evGW0@PBEsol predicts that Pb3STe2 (P3m1) has a calculated minimum vertical band gap of 1.135 eV.